Relaxed structures from a DFT study of W at the coincidence interface of Rh(111) with TiN(001)

They can include metastable forms and reference structures, such as a clean host or a free molecule. Learned potentials proposed many of the starting structures, and made any amorphous part.

A periodic cell (N44Rh95Ti44W), relaxed in r2SCAN with the first 38 atoms held:
184
Lattice="-2.6874 9.3093 0 -10.7495 0 0 0.4083 1.3822 21.9983" pbc="T T T"
N -6.881 10.196 18.382
Ti -6.222 1.343 18.542
N -8.317 1.757 18.542
N -1.761 2.547 18.546
Ti -3.831 2.932 18.534
N -5.904 3.469 18.491
Ti -7.936 3.831 18.547
N -10.029 4.297 18.529
N -3.457 5.067 18.523
Ti -5.543 5.539 18.524
N -7.606 6.022 18.494
N -11.761 6.814 18.474
N -5.158 7.612 18.507
Ti -7.256 8.15 18.543
N -9.307 8.539 18.509
Ti -4.852 9.744 18.547
Ti -10.439 2.173 18.62
Ti -1.404 4.754 18.635
Ti -9.648 6.369 18.592
Ti -3.11 7.27 18.577
Ti -11.348 8.917 18.623
N -2.752 9.334 18.558
Rh -2.211 2.111 20.636
Rh -3.568 4.478 20.612
Rh -7.611 6.613 20.608
Rh -4.902 6.829 20.635
Rh -8.946 8.991 20.632
Rh -7.676 2.021 20.659
Rh -6.253 4.283 20.658
Rh -3.489 9.085 20.696
Rh -4.891 2.052 20.825
Rh -9.053 4.38 20.77
Rh -6.227 9.084 20.819
Rh -2.175 6.724 20.885
Rh -10.283 2.064 21.022
Rh -0.878 4.394 21.004
Rh -10.323 6.718 20.964
Rh -11.631 9.037 21.001
Rh -6.684 4.528 0.907
Rh -8.041 6.849 0.936
Rh -8.043 2.212 0.956
Rh -5.337 2.226 0.96
Rh -2.68 2.226 1.025
Rh -9.359 4.545 1.044
Rh -4.012 4.576 0.959
Rh -5.338 6.898 0.973
Rh -9.396 9.178 0.957
Rh -6.683 9.214 0.989
Rh -10.694 6.891 1.115
Rh -2.654 6.868 1.097
Rh -12.036 9.217 1.145
Rh -4.012 9.197 1.056
Rh -10.694 2.221 1.157
Rh -1.297 4.539 1.152
Rh -5.357 3.766 3.144
Rh -6.683 1.426 3.157
Rh -4.025 1.438 3.177
Rh -1.325 1.435 3.235
Rh -8.007 3.768 3.196
Rh -2.685 3.767 3.218
Rh -9.357 6.104 3.223
Rh -6.695 6.081 3.153
Rh -4.016 6.1 3.176
Rh -8.037 8.411 3.182
Rh -5.367 8.416 3.19
Rh -2.65 8.419 3.247
Rh -9.334 1.45 3.284
Rh -10.683 3.775 3.279
Rh -12.043 6.097 3.266
Rh -10.689 8.426 3.277
Rh -2.673 0.648 5.374
Rh -10.7 0.663 5.408
Rh -5.372 0.653 5.411
Rh -6.699 2.995 5.444
Rh -4.026 2.985 5.365
Rh -1.304 2.991 5.385
Rh -5.383 5.308 5.374
Rh -2.656 5.31 5.37
Rh -12.04 7.645 5.444
Rh -6.715 7.641 5.377
Rh -4.004 7.628 5.37
Rh -8.014 0.662 5.494
Rh -9.35 2.996 5.46
Rh -10.687 5.33 5.467
Rh -8.018 5.308 5.468
Rh -9.366 7.647 5.499
Rh -2.657 2.21 7.501
Rh -1.315 4.528 7.541
Rh -4.028 4.551 7.498
Rh -2.658 6.843 7.531
Rh -5.375 6.855 7.515
Rh -6.696 9.169 7.548
Rh -3.991 9.191 7.523
Rh -10.716 2.211 7.563
Rh -5.351 2.214 7.575
Rh -12.076 9.169 7.62
Rh -7.982 2.236 7.737
Rh -9.329 4.544 7.721
W -6.708 4.513 7.672
Rh -8.022 6.844 7.681
Rh -10.7 6.883 7.708
Rh -9.368 9.213 7.778
Rh -3.949 1.43 9.692
Rh -1.303 1.421 9.745
Rh -5.274 3.747 9.736
Rh -2.65 3.743 9.711
Rh -4.016 6.069 9.705
Rh -5.327 8.41 9.698
Rh -9.439 1.418 9.787
Rh -10.791 3.727 9.764
Rh -12.13 6.044 9.763
Rh -6.632 6.069 9.787
Rh -2.698 8.383 9.766
Rh -8.043 3.753 10.046
Rh -10.807 8.449 10.026
Rh -7.936 8.375 10.011
Rh -6.631 1.414 10.087
Rh -9.427 6.107 10.1
Ti -1.735 2.634 12.013
Ti -3.438 5.09 11.986
Ti -4.14 0.845 12.07
Ti -8.373 1.757 12.12
Ti -5.895 3.43 12.145
Ti -10.079 4.274 12.103
Ti -11.807 6.855 12.094
Ti -5.112 7.592 12.051
Ti -2.744 9.451 12.072
N -6.274 1.331 12.194
N -7.982 3.853 12.208
Ti -7.613 5.962 12.161
N -9.68 6.374 12.204
N -7.251 8.079 12.162
Ti -9.332 8.528 12.164
N -11.382 8.92 12.18
N -10.428 2.187 12.321
N -3.821 3.011 12.28
N -1.387 4.71 12.333
N -5.526 5.533 12.284
N -3.082 7.239 12.298
N -4.789 9.785 12.283
N -6.872 10.201 14.241
Ti -6.27 1.325 14.293
N -8.345 1.741 14.278
Ti -10.428 2.175 14.332
N -1.744 2.588 14.306
Ti -3.802 3.003 14.284
N -5.898 3.432 14.27
Ti -7.985 3.856 14.322
N -10.058 4.285 14.292
Ti -1.385 4.722 14.307
N -3.452 5.122 14.307
Ti -5.519 5.548 14.3
N -7.611 5.972 14.272
Ti -9.698 6.384 14.305
N -11.763 6.823 14.277
Ti -3.089 7.247 14.299
N -5.162 7.662 14.267
Ti -7.238 8.089 14.287
N -9.322 8.511 14.261
Ti -11.406 8.929 14.316
N -2.719 9.36 14.287
Ti -4.781 9.773 14.287
N -6.268 1.326 16.414
Ti -8.347 1.736 16.412
Ti -1.742 2.583 16.443
N -3.818 3.005 16.432
Ti -5.899 3.45 16.382
N -7.977 3.861 16.439
Ti -10.053 4.277 16.441
Ti -3.443 5.107 16.444
N -5.527 5.546 16.436
Ti -7.614 6.005 16.388
N -9.685 6.403 16.436
Ti -11.762 6.821 16.435
Ti -5.158 7.639 16.401
N -7.241 8.092 16.416
Ti -9.322 8.529 16.38
Ti -2.721 9.357 16.433
N -4.795 9.769 16.438
Ti -6.868 10.189 16.359
N -10.418 2.161 16.482
N -1.376 4.693 16.479
N -3.086 7.232 16.458
N -11.397 8.94 16.452

A periodic cell (N44Rh95Ti44W), relaxed in r2SCAN with the first 38 atoms held:
184
Lattice="-2.6874 9.3093 0 -10.7495 0 0 0.4083 1.3822 21.9983" pbc="T T T"
N -6.881 10.196 18.382
Ti -6.222 1.343 18.542
N -8.317 1.757 18.542
N -1.761 2.547 18.546
Ti -3.831 2.932 18.534
N -5.904 3.469 18.491
Ti -7.936 3.831 18.547
N -10.029 4.297 18.529
N -3.457 5.067 18.523
Ti -5.543 5.539 18.524
N -7.606 6.022 18.494
N -11.761 6.814 18.474
N -5.158 7.612 18.507
Ti -7.256 8.15 18.543
N -9.307 8.539 18.509
Ti -4.852 9.744 18.547
Ti -10.439 2.173 18.62
Ti -1.404 4.754 18.635
Ti -9.648 6.369 18.592
Ti -3.11 7.27 18.577
Ti -11.348 8.917 18.623
N -2.752 9.334 18.558
Rh -2.211 2.111 20.636
Rh -3.568 4.478 20.612
Rh -7.611 6.613 20.608
Rh -4.902 6.829 20.635
Rh -8.946 8.991 20.632
Rh -7.676 2.021 20.659
Rh -6.253 4.283 20.658
Rh -3.489 9.085 20.696
Rh -4.891 2.052 20.825
Rh -9.053 4.38 20.77
Rh -6.227 9.084 20.819
Rh -2.175 6.724 20.885
Rh -10.283 2.064 21.022
Rh -0.878 4.394 21.004
Rh -10.323 6.718 20.964
Rh -11.631 9.037 21.001
Rh -6.7 4.52 0.899
Rh -8.06 6.845 0.938
Rh -8.061 2.201 0.955
Rh -5.356 2.213 0.961
Rh -2.693 2.217 1.021
Rh -9.38 4.543 1.044
Rh -4.029 4.569 0.958
Rh -5.354 6.89 0.976
Rh -9.416 9.172 0.952
Rh -6.701 9.206 0.989
Rh -10.712 6.884 1.126
Rh -2.669 6.858 1.099
Rh -12.051 9.209 1.149
Rh -4.027 9.191 1.051
Rh -10.71 2.213 1.162
Rh -1.31 4.535 1.15
Rh -5.381 3.753 3.134
Rh -6.719 6.074 3.147
Rh -6.715 1.429 3.176
Rh -4.042 1.431 3.173
Rh -1.344 1.427 3.239
Rh -8.026 3.761 3.164
Rh -2.719 3.764 3.196
Rh -9.373 6.083 3.248
Rh -4.053 6.083 3.195
Rh -8.063 8.404 3.175
Rh -5.387 8.412 3.186
Rh -2.679 8.392 3.231
Rh -9.368 1.44 3.292
Rh -10.711 3.758 3.284
Rh -12.068 6.079 3.275
Rh -10.718 8.418 3.282
Rh -5.403 0.645 5.395
Rh -2.703 0.636 5.363
Rh -10.729 0.669 5.436
Rh -6.739 2.969 5.407
Rh -4.048 2.968 5.365
Rh -1.317 2.967 5.408
Rh -8.068 5.297 5.441
Rh -5.401 5.289 5.359
Rh -2.683 5.296 5.379
Rh -6.745 7.627 5.373
Rh -4.03 7.622 5.373
Rh -8.043 0.649 5.493
Rh -9.396 2.978 5.502
Rh -10.732 5.316 5.47
Rh -12.077 7.638 5.453
Rh -9.404 7.629 5.502
Rh -2.683 2.173 7.506
Rh -4.044 4.52 7.496
Rh -5.412 6.831 7.498
Rh -2.709 6.854 7.54
Rh -6.752 9.177 7.527
Rh -4.035 9.176 7.527
W -10.773 2.183 7.643
Rh -5.41 2.184 7.559
Rh -6.746 4.501 7.595
Rh -1.344 4.489 7.557
Rh -12.116 9.198 7.637
Rh -8.065 2.208 7.75
Rh -9.41 4.521 7.73
Rh -10.741 6.844 7.715
Rh -8.066 6.859 7.682
Rh -9.406 9.169 7.778
Rh -4.033 1.41 9.685
Rh -5.351 3.729 9.72
Rh -2.723 3.717 9.728
Rh -4.077 6.048 9.684
Rh -5.4 8.371 9.669
Rh -9.497 1.375 9.818
Rh -1.378 1.383 9.767
Rh -10.874 3.723 9.789
Rh -6.694 6.028 9.772
Rh -1.456 6.031 9.768
Rh -2.763 8.359 9.805
Rh -7.991 8.346 10.005
Rh -10.857 8.415 10.028
Rh -6.7 1.383 10.074
Rh -8.123 3.715 10.103
Rh -9.491 6.078 10.098
Ti -3.423 5.099 11.977
Ti -5.1 7.59 11.993
Ti -4.123 0.851 12.066
Ti -1.712 2.654 12.087
Ti -5.865 3.427 12.095
Ti -7.598 5.982 12.117
Ti -11.787 6.843 12.099
Ti -2.732 9.453 12.119
N -6.262 1.335 12.191
Ti -8.358 1.767 12.17
N -7.956 3.863 12.215
Ti -10.048 4.264 12.159
N -9.668 6.376 12.208
N -7.24 8.088 12.168
Ti -9.333 8.547 12.159
N -11.373 8.929 12.18
N -10.405 2.187 12.322
N -3.797 3.013 12.3
N -1.36 4.716 12.319
N -5.502 5.534 12.292
N -3.073 7.241 12.296
N -4.774 9.797 12.264
N -4.175 0.894 14.241
Ti -6.253 1.327 14.296
N -8.331 1.743 14.285
Ti -10.417 2.173 14.347
N -1.732 2.593 14.306
Ti -3.797 3.013 14.286
N -5.886 3.436 14.27
Ti -7.962 3.867 14.32
N -10.044 4.288 14.296
Ti -1.377 4.731 14.318
N -3.44 5.126 14.308
Ti -5.509 5.554 14.29
N -7.599 5.977 14.266
Ti -9.68 6.392 14.305
N -11.755 6.826 14.276
Ti -3.087 7.251 14.294
N -5.154 7.666 14.265
Ti -7.228 8.088 14.282
N -9.312 8.515 14.261
Ti -11.396 8.922 14.318
N -2.712 9.361 14.291
Ti -4.781 9.771 14.288
N -6.262 1.329 16.416
Ti -8.339 1.739 16.41
Ti -1.737 2.584 16.436
N -3.814 3.007 16.435
Ti -5.892 3.453 16.388
N -7.969 3.865 16.436
Ti -10.044 4.281 16.436
Ti -3.44 5.111 16.445
N -5.522 5.548 16.435
Ti -7.607 6.007 16.393
N -9.679 6.405 16.436
Ti -11.756 6.821 16.436
Ti -5.155 7.641 16.406
N -7.235 8.092 16.415
Ti -9.316 8.529 16.381
Ti -2.719 9.356 16.43
N -4.791 9.769 16.438
Ti -6.862 10.191 16.359
N -10.412 2.162 16.485
N -1.371 4.696 16.478
N -3.082 7.233 16.456
N -11.392 8.941 16.454

A slab (N44Rh95Ti44W), relaxed in r2SCAN with the first 38 atoms held:
184
Lattice="-2.6874 9.3093 0 -10.7495 0 0 0 0 32.61" pbc="T T F"
N -4.193 0.887 12.735
N -5.904 3.469 12.844
N -7.606 6.022 12.847
N -11.761 6.814 12.827
N -0.064 0.025 12.911
Ti -2.164 0.435 12.9
Ti -6.222 1.343 12.895
N -8.317 1.757 12.895
N -1.761 2.547 12.899
Ti -3.831 2.932 12.887
Ti -7.936 3.831 12.899
N -10.029 4.297 12.882
N -3.457 5.067 12.876
Ti -5.543 5.539 12.877
Ti -9.648 6.369 12.945
Ti -3.11 7.27 12.93
N -5.158 7.612 12.86
Ti -7.256 8.15 12.896
N -9.307 8.539 12.862
Ti -10.439 2.173 12.973
Ti -1.404 4.754 12.988
Ti -11.348 8.917 12.976
Rh -7.676 2.021 15.012
Rh -2.211 2.111 14.989
Rh -6.253 4.283 15.011
Rh -3.568 4.478 14.965
Rh -7.611 6.613 14.961
Rh -4.902 6.829 14.988
Rh -8.946 8.991 14.985
Rh -3.489 9.085 15.049
Rh -9.053 4.38 15.123
Rh -4.891 2.052 15.178
Rh -2.175 6.724 15.238
Rh -6.227 9.084 15.172
Rh -10.323 6.718 15.317
Rh -10.283 2.064 15.375
Rh -11.627 4.394 15.357
Rh -11.631 9.037 15.354
N -2.106 0.466 6.51
N -6.268 1.318 6.504
N -10.417 2.161 6.523
N -3.818 3.008 6.506
N -7.977 3.856 6.516
N -1.376 4.699 6.519
N -5.529 5.545 6.509
N -9.686 6.393 6.515
N -3.086 7.236 6.518
N -7.241 8.084 6.501
N -11.396 8.932 6.517
Ti -0.032 0.046 6.688
Ti -4.185 0.891 6.657
Ti -8.344 1.738 6.686
Ti -1.737 2.585 6.685
Ti -5.9 3.433 6.671
Ti -10.052 4.276 6.686
Ti -3.448 5.12 6.681
Ti -7.612 5.971 6.676
Ti -11.761 6.815 6.679
Ti -5.159 7.659 6.674
Ti -9.324 8.509 6.676
N -4.187 0.891 8.622
N -5.897 3.43 8.643
N -5.164 7.662 8.649
N -0.032 0.045 8.668
Ti -2.11 0.463 8.67
Ti -6.264 1.319 8.665
N -8.343 1.737 8.664
Ti -10.416 2.161 8.694
N -1.741 2.583 8.665
Ti -3.819 3.006 8.666
Ti -7.976 3.856 8.678
N -10.052 4.276 8.664
Ti -1.374 4.699 8.681
N -3.451 5.123 8.662
Ti -5.529 5.547 8.669
N -7.609 5.969 8.653
Ti -9.687 6.393 8.677
N -11.76 6.815 8.655
Ti -3.084 7.235 8.68
Ti -7.241 8.087 8.66
N -9.321 8.509 8.651
Ti -11.398 8.932 8.684
Ti -4.186 0.886 10.699
Ti -5.902 3.45 10.719
Ti -7.619 5.996 10.734
Ti -5.155 7.638 10.73
Ti -9.326 8.521 10.732
Ti -0.033 0.042 10.761
N -2.106 0.458 10.8
N -6.27 1.323 10.791
Ti -8.345 1.738 10.752
N -10.417 2.158 10.837
Ti -1.737 2.578 10.754
N -3.818 3.003 10.791
N -7.976 3.858 10.808
Ti -10.054 4.281 10.768
N -1.373 4.693 10.83
Ti -3.437 5.101 10.754
N -5.529 5.545 10.794
N -9.684 6.399 10.813
Ti -11.759 6.814 10.769
N -3.086 7.234 10.817
N -7.243 8.088 10.789
N -11.397 8.936 10.826
Rh -6.305 1.256 17.307
Rh -3.594 1.293 17.343
Rh -7.639 3.593 17.31
Rh -4.932 3.612 17.325
Rh -6.275 5.915 17.259
Rh -3.606 5.966 17.318
Rh -7.633 8.239 17.306
Rh -4.931 8.283 17.336
Rh -0.928 1.279 17.404
Rh -2.278 3.619 17.379
Rh -8.957 5.933 17.384
Rh -8.947 1.288 17.488
Rh -10.297 3.608 17.503
Rh -11.649 5.931 17.502
Rh -13.004 8.255 17.454
Rh -10.291 8.271 17.463
Rh -4.934 0.496 19.533
Rh -2.255 0.513 19.537
Rh -6.275 2.83 19.528
Rh -3.605 2.831 19.541
Rh -7.606 5.142 19.509
Rh -4.941 5.161 19.506
Rh -6.281 7.476 19.515
Rh -10.321 0.501 19.604
Rh -7.612 0.513 19.589
Rh -8.949 2.833 19.62
Rh -0.924 2.832 19.598
Rh -10.293 5.162 19.619
Rh -2.274 5.161 19.585
Rh -11.65 7.489 19.619
Rh -8.941 7.481 19.576
Rh -3.619 7.489 19.564
Rh -4.939 2.047 21.757
Rh -10.31 2.052 21.792
Rh -7.613 2.06 21.794
Rh -2.26 2.051 21.77
Rh -11.652 4.385 21.786
Rh -8.954 4.385 21.79
Rh -6.278 4.376 21.771
Rh -3.606 4.38 21.765
Rh -10.302 6.714 21.788
Rh -7.613 6.715 21.776
Rh -4.944 6.706 21.752
Rh -2.253 6.713 21.785
Rh -11.647 9.043 21.798
Rh -8.947 9.028 21.786
Rh -6.296 9.025 21.761
Rh -3.601 9.032 21.777
Rh -3.61 1.247 23.944
Rh -0.917 1.272 23.95
Rh -4.924 3.574 23.946
Rh -2.242 3.624 23.946
Rh -3.604 5.935 23.943
Rh -13 8.263 23.95
Rh -4.97 8.262 23.944
Rh -8.958 1.278 23.968
Rh -6.261 1.252 23.961
Rh -10.32 3.588 23.957
Rh -7.627 3.63 23.968
Rh -11.648 5.94 23.954
Rh -8.945 5.957 23.962
Rh -6.288 5.95 23.952
Rh -10.277 8.258 23.964
W -7.62 8.253 24.042
Rh -10.311 0.497 26.099
Rh -7.617 0.502 26.127
Rh -4.933 0.485 26.134
Rh -2.251 0.497 26.114
Rh -8.964 2.835 26.105
Rh -6.279 2.839 26.103
Rh -3.585 2.834 26.094
Rh -0.911 2.825 26.099
Rh -10.319 5.15 26.101
Rh -4.928 5.136 26.094
Rh -7.622 5.157 26.132
Rh -2.25 5.167 26.099
Rh -11.665 7.485 26.103
Rh -8.952 7.489 26.138
Rh -6.287 7.483 26.128
Rh -3.586 7.48 26.095

A slab (N44Rh96Ti44W), relaxed in r2SCAN with the first 38 atoms held:
185
Lattice="-2.6874 9.3093 0 -10.7495 0 0 0 0 32.61" pbc="T T F"
N -4.193 0.887 12.735
N -5.904 3.469 12.844
N -7.606 6.022 12.847
N -11.761 6.814 12.827
N -0.064 0.025 12.911
Ti -2.164 0.435 12.9
Ti -6.222 1.343 12.895
N -8.317 1.757 12.895
N -1.761 2.547 12.899
Ti -3.831 2.932 12.887
Ti -7.936 3.831 12.899
N -10.029 4.297 12.882
N -3.457 5.067 12.876
Ti -5.543 5.539 12.877
Ti -9.648 6.369 12.945
Ti -3.11 7.27 12.93
N -5.158 7.612 12.86
Ti -7.256 8.15 12.896
N -9.307 8.539 12.862
Ti -10.439 2.173 12.973
Ti -1.404 4.754 12.988
Ti -11.348 8.917 12.976
Rh -7.676 2.021 15.012
Rh -2.211 2.111 14.989
Rh -6.253 4.283 15.011
Rh -3.568 4.478 14.965
Rh -7.611 6.613 14.961
Rh -4.902 6.829 14.988
Rh -8.946 8.991 14.985
Rh -3.489 9.085 15.049
Rh -9.053 4.38 15.123
Rh -4.891 2.052 15.178
Rh -2.175 6.724 15.238
Rh -6.227 9.084 15.172
Rh -10.323 6.718 15.317
Rh -10.283 2.064 15.375
Rh -11.627 4.394 15.357
Rh -11.631 9.037 15.354
W -9.682 6.399 4.822
N -2.107 0.467 6.514
N -6.267 1.312 6.503
N -10.421 2.168 6.519
N -3.819 3.008 6.51
N -7.946 3.812 6.548
N -5.533 5.546 6.502
N -3.085 7.238 6.513
N -7.202 8.116 6.536
Ti -10.053 4.252 6.573
N -1.414 4.669 6.553
Ti -7.582 5.946 6.566
Ti -11.788 6.837 6.564
Ti -9.328 8.537 6.565
N -11.43 8.98 6.55
Ti -0.035 0.06 6.696
Ti -4.175 0.896 6.663
Ti -8.346 1.74 6.695
Ti -1.749 2.581 6.691
Ti -5.898 3.421 6.677
Ti -3.455 5.102 6.683
N -9.686 6.392 6.69
Ti -5.16 7.678 6.675
N -4.187 0.889 8.626
N -5.898 3.431 8.646
N -7.605 5.968 8.646
Ti -9.693 6.392 8.61
N -11.766 6.819 8.644
N -5.167 7.663 8.649
N -9.321 8.514 8.642
N -0.031 0.045 8.67
Ti -2.11 0.46 8.677
Ti -6.263 1.313 8.667
N -8.344 1.739 8.666
Ti -10.418 2.171 8.697
N -1.742 2.587 8.667
Ti -3.82 3.01 8.674
Ti -7.987 3.88 8.677
N -10.054 4.274 8.653
Ti -1.361 4.719 8.67
N -3.447 5.122 8.662
Ti -5.525 5.551 8.665
Ti -3.084 7.229 8.675
Ti -7.258 8.069 8.651
Ti -11.39 8.907 8.684
Ti -4.188 0.891 10.698
Ti -8.345 1.739 10.748
Ti -5.905 3.45 10.716
Ti -3.442 5.099 10.749
Ti -5.155 7.639 10.728
Ti -0.03 0.046 10.757
N -2.106 0.457 10.803
N -6.27 1.318 10.789
N -10.416 2.164 10.835
Ti -1.736 2.576 10.753
N -3.817 3.004 10.794
N -7.978 3.861 10.808
Ti -10.055 4.267 10.793
N -1.371 4.695 10.828
N -5.537 5.549 10.79
Ti -7.612 5.996 10.762
N -9.685 6.399 10.797
Ti -11.764 6.817 10.795
N -3.079 7.232 10.812
N -7.246 8.088 10.787
Ti -9.326 8.53 10.756
N -11.396 8.935 10.827
Rh -6.307 1.254 17.31
Rh -3.594 1.29 17.347
Rh -7.64 3.592 17.308
Rh -4.935 3.609 17.323
Rh -6.279 5.912 17.262
Rh -3.609 5.963 17.318
Rh -7.636 8.235 17.301
Rh -4.933 8.282 17.338
Rh -0.928 1.276 17.405
Rh -2.28 3.615 17.378
Rh -8.959 5.928 17.39
Rh -8.949 1.286 17.491
Rh -10.297 3.605 17.502
Rh -11.651 5.929 17.502
Rh -13.007 8.255 17.453
Rh -10.294 8.27 17.464
Rh -4.936 0.495 19.529
Rh -6.279 2.829 19.524
Rh -3.607 2.83 19.54
Rh -7.608 5.152 19.529
Rh -4.941 5.157 19.503
Rh -6.28 7.473 19.51
Rh -10.323 0.5 19.602
Rh -7.605 0.501 19.604
Rh -2.267 0.503 19.554
Rh -8.949 2.83 19.615
Rh -0.926 2.829 19.594
Rh -10.298 5.155 19.619
Rh -2.278 5.157 19.585
Rh -11.656 7.483 19.619
Rh -8.947 7.477 19.573
Rh -3.618 7.485 19.563
Rh -4.941 2.046 21.761
Rh -2.262 2.048 21.765
Rh -10.313 2.056 21.789
Rh -7.615 2.054 21.784
Rh -11.659 4.381 21.785
Rh -8.956 4.381 21.785
Rh -6.277 4.373 21.762
Rh -3.607 4.378 21.76
Rh -10.306 6.709 21.793
Rh -7.615 6.699 21.765
Rh -4.945 6.702 21.753
Rh -2.255 6.705 21.782
Rh -11.654 9.039 21.794
Rh -8.96 9.03 21.778
Rh -6.286 9.027 21.757
Rh -3.601 9.03 21.775
Rh -3.598 1.269 23.945
Rh -0.912 1.275 23.948
Rh -2.257 3.601 23.946
Rh -6.279 5.925 23.949
Rh -3.601 5.926 23.945
Rh -4.944 8.251 23.946
Rh -8.967 1.279 23.965
Rh -6.276 1.272 23.96
Rh -10.312 3.607 23.959
Rh -7.618 3.602 23.963
Rh -4.938 3.597 23.95
Rh -11.658 5.931 23.96
Rh -8.961 5.931 23.963
Rh -13.004 8.257 23.955
Rh -10.308 8.26 23.965
Rh -7.621 8.251 23.954
Rh -10.315 0.5 26.106
Rh -7.623 0.5 26.115
Rh -4.934 0.491 26.111
Rh -2.252 0.495 26.1
Rh -8.968 2.83 26.113
Rh -6.279 2.821 26.114
Rh -3.595 2.819 26.102
Rh -0.91 2.826 26.102
Rh -4.937 5.146 26.106
Rh -10.314 5.156 26.11
Rh -7.622 5.15 26.115
Rh -2.254 5.153 26.103
Rh -11.658 7.483 26.11
Rh -8.966 7.48 26.115
Rh -6.279 7.472 26.108
Rh -3.597 7.478 26.103

A slab (N44Rh96Ti44W, net moment 4.7 μB), relaxed in r2SCAN with the first 38 atoms held:
185
Lattice="-2.6874 9.3093 0 -10.7495 0 0 0 0 32.61" pbc="T T F"
N -4.193 0.887 12.735
N -5.904 3.469 12.844
N -7.606 6.022 12.847
N -11.761 6.814 12.827
N -0.064 0.025 12.911
Ti -2.164 0.435 12.9
Ti -6.222 1.343 12.895
N -8.317 1.757 12.895
N -1.761 2.547 12.899
Ti -3.831 2.932 12.887
Ti -7.936 3.831 12.899
N -10.029 4.297 12.882
N -3.457 5.067 12.876
Ti -5.543 5.539 12.877
Ti -9.648 6.369 12.945
Ti -3.11 7.27 12.93
N -5.158 7.612 12.86
Ti -7.256 8.15 12.896
N -9.307 8.539 12.862
Ti -10.439 2.173 12.973
Ti -1.404 4.754 12.988
Ti -11.348 8.917 12.976
Rh -7.676 2.021 15.012
Rh -2.211 2.111 14.989
Rh -6.253 4.283 15.011
Rh -3.568 4.478 14.965
Rh -7.611 6.613 14.961
Rh -4.902 6.829 14.988
Rh -8.946 8.991 14.985
Rh -3.489 9.085 15.049
Rh -9.053 4.38 15.123
Rh -4.891 2.052 15.178
Rh -2.175 6.724 15.238
Rh -6.227 9.084 15.172
Rh -10.323 6.718 15.317
Rh -10.283 2.064 15.375
Rh -11.627 4.394 15.357
Rh -11.631 9.037 15.354
W -9.684 6.403 4.783
N -2.11 0.468 6.515
N -6.265 1.318 6.499
N -10.421 2.162 6.517
N -3.815 3.007 6.511
N -7.954 3.825 6.545
N -1.4 4.679 6.544
N -5.526 5.542 6.501
N -3.091 7.242 6.511
N -7.216 8.105 6.527
N -11.42 8.966 6.547
Ti -10.051 4.201 6.599
Ti -7.543 5.93 6.586
N -9.686 6.392 6.644
Ti -11.827 6.854 6.585
Ti -9.328 8.588 6.588
Ti -0.035 0.071 6.696
Ti -4.169 0.895 6.663
Ti -8.346 1.74 6.697
Ti -1.754 2.582 6.69
Ti -5.898 3.409 6.678
Ti -3.459 5.097 6.682
Ti -5.153 7.683 6.674
N -4.186 0.889 8.626
N -5.896 3.431 8.647
N -7.604 5.966 8.646
Ti -9.692 6.393 8.596
N -11.765 6.82 8.645
N -5.166 7.664 8.649
N -9.322 8.514 8.643
N -0.032 0.046 8.672
Ti -2.113 0.459 8.681
Ti -6.26 1.313 8.673
N -8.344 1.738 8.668
Ti -10.42 2.17 8.702
N -1.742 2.586 8.668
Ti -3.817 3.01 8.677
Ti -7.983 3.877 8.684
N -10.052 4.274 8.654
Ti -12.11 4.72 8.671
N -3.448 5.121 8.662
Ti -5.524 5.553 8.667
Ti -3.085 7.228 8.677
Ti -7.258 8.069 8.651
Ti -11.392 8.91 8.691
Ti -4.187 0.888 10.699
Ti -5.905 3.45 10.717
Ti -5.156 7.639 10.729
Ti -9.326 8.523 10.747
Ti -0.03 0.044 10.758
N -2.106 0.458 10.804
N -6.27 1.319 10.791
Ti -8.345 1.739 10.751
N -10.416 2.163 10.836
Ti -1.736 2.578 10.755
N -3.817 3.004 10.795
N -7.977 3.86 10.81
Ti -10.054 4.274 10.784
N -1.372 4.694 10.828
Ti -3.439 5.1 10.751
N -5.535 5.548 10.791
Ti -7.617 5.997 10.752
N -9.685 6.399 10.796
Ti -11.759 6.814 10.787
N -3.081 7.232 10.813
N -7.245 8.088 10.787
N -11.396 8.936 10.829
Rh -6.306 1.256 17.31
Rh -3.593 1.291 17.346
Rh -7.64 3.594 17.308
Rh -4.934 3.611 17.323
Rh -6.278 5.914 17.261
Rh -3.608 5.965 17.318
Rh -7.635 8.237 17.301
Rh -4.932 8.283 17.337
Rh -0.928 1.277 17.405
Rh -2.279 3.617 17.377
Rh -8.958 5.93 17.389
Rh -8.948 1.287 17.49
Rh -10.296 3.607 17.502
Rh -11.651 5.93 17.501
Rh -13.006 8.256 17.453
Rh -10.293 8.272 17.463
Rh -4.935 0.497 19.528
Rh -6.278 2.831 19.523
Rh -3.607 2.832 19.539
Rh -7.608 5.154 19.529
Rh -4.941 5.158 19.503
Rh -6.28 7.475 19.509
Rh -10.322 0.502 19.602
Rh -7.605 0.503 19.603
Rh -2.266 0.505 19.553
Rh -8.948 2.832 19.614
Rh -0.926 2.831 19.593
Rh -10.297 5.157 19.619
Rh -2.277 5.159 19.584
Rh -11.655 7.485 19.618
Rh -8.946 7.479 19.572
Rh -3.618 7.487 19.563
Rh -4.94 2.048 21.759
Rh -10.312 2.059 21.788
Rh -7.614 2.056 21.782
Rh -2.261 2.051 21.764
Rh -11.658 4.383 21.784
Rh -8.955 4.384 21.784
Rh -6.276 4.375 21.76
Rh -3.606 4.38 21.759
Rh -10.304 6.712 21.791
Rh -7.614 6.702 21.764
Rh -4.944 6.705 21.751
Rh -2.254 6.708 21.78
Rh -11.653 9.042 21.793
Rh -8.959 9.032 21.776
Rh -6.285 9.029 21.755
Rh -3.6 9.032 21.774
Rh -3.597 1.272 23.944
Rh -0.911 1.277 23.947
Rh -4.937 3.6 23.949
Rh -2.256 3.603 23.945
Rh -6.278 5.927 23.949
Rh -3.6 5.929 23.944
Rh -4.943 8.254 23.945
Rh -8.965 1.282 23.964
Rh -6.275 1.274 23.959
Rh -10.31 3.609 23.958
Rh -7.617 3.605 23.962
Rh -11.656 5.934 23.959
Rh -8.96 5.933 23.962
Rh -13.002 8.26 23.954
Rh -10.307 8.263 23.964
Rh -7.62 8.253 23.953
Rh -10.314 0.503 26.106
Rh -7.622 0.503 26.115
Rh -4.933 0.494 26.111
Rh -2.251 0.498 26.1
Rh -8.967 2.833 26.113
Rh -6.278 2.824 26.114
Rh -3.594 2.822 26.101
Rh -0.908 2.829 26.102
Rh -4.936 5.149 26.106
Rh -10.313 5.159 26.11
Rh -7.621 5.153 26.116
Rh -2.253 5.155 26.102
Rh -11.658 7.486 26.109
Rh -8.965 7.483 26.115
Rh -6.278 7.475 26.109
Rh -3.596 7.481 26.102
